First-principles data

At the r2SCAN+rVV10 level, WZ ZnO (bulk) (free of mechanical stress) (remark: not checked against measurements) shows an edge a of its 4-atom cell of 3.227 Å, an edge b of its 4-atom cell of 3.227 Å and an edge c of its 4-atom cell of 5.199 Å.